First-principles data

Task: estimate the HSE06//r2SCAN+rVV10 result for initially clean Si(100)-p(2×2) with buckled dimers after adsorption of 13.5 N atoms per nm² (1.18 nm² cell) (remark: a rebuilt layer, which a real surface needn't reach; r2SCAN+rVV10 missed its lab check on level shifts).
Answer: E_HOMO of the slab's top half (vs. vacuum level) -5.30 eV and conduction band minimum of the slab's upper half relative to vacuum -3.38 eV